At the r2SCAN level, Ge₄SnSi₂C (space group Pm) shows a volume of 20.2 Å³ per atom.
According to PBEsol, Cd2Sn2AsP2Sb (space group C2) has a volume of 27.8 Å³ per atom.